tetragonal Co2VSi2 in I4/mmm was studied in HSE12s, where its lowest optical phonon at the zone centre (negative if imaginary) equals 127.8 cm⁻¹.
orthorhombic Ti3Ir2CuGa2Al in Amm2 was studied in WC, where its density of states within about 0.2 eV of the Fermi level equals 0.439 states/eV per atom.
tetragonal Hf2ZrSiO8 in I-4 was studied in r²SCAN+D3(BJ) (remark: doubtful: it includes the strain energy of another functional's geometry), where its energy of mixing from Zr3SiO8 and Hf3SiO8 in the I-42m structure equals -0.059 meV/atom.
orthorhombic TiNi4Ga in Cmmm (lattice fixed to that of ScNi4Ga) was studied in LDA, where its density of states within about 0.2 eV of the Fermi level equals 0.840 states/eV per atom.
Within r²SCAN+D3(BJ)-ATM, CaAg4P2 in Cmmm (+0.8% biaxial strain in the (001) plane) is found to have a calculated band gap of 0.0 eV.
monoclinic Mg3ZnSi2O8 in Cm was studied in rigid-ion Morse (force field), where its volume equals 9 Å³ per atom.
Within PBEsol, Ag2HgGeS4 in I-42m (-1% biaxial strain in the (001) plane) (remark: doubtful: the gap is so narrow that the bands may be crossed or inverted) is found to have a calculated smallest direct gap of 0.133 eV.
tetragonal Zr2TiAuN in P4/mmm was studied in HSE06, where its net moment equals 0.3 μB per atom.
cubic NaTl2AlF6 in Fm-3m was studied in BLYP, where its hole mass (harmonic mean over directions) equals 1.226 m_e, its shear modulus (Hill average) equals 16.81 GPa, its Young's modulus (Hill average) equals 44.40 GPa, its elastic constant C11 equals 58.78 GPa and its elastic constant C12 equals 32.43 GPa.
Within HSE06, cubic CrS2 in Pa-3 is found to have a net moment of 0.7 μB per atom.
tetragonal ScZn2NiB in P4/mmm was studied in HSEsol, where its density of states within about 0.2 eV of the Fermi level equals 0.257 states/eV per atom.
Within HSE06, stannite CuMn2InSe4 ((001)-plane biaxial strain: -2.25%, cell clamped out of plane) (remark: without LO-TO splitting) is found to have a top optical phonon of 241 cm⁻¹.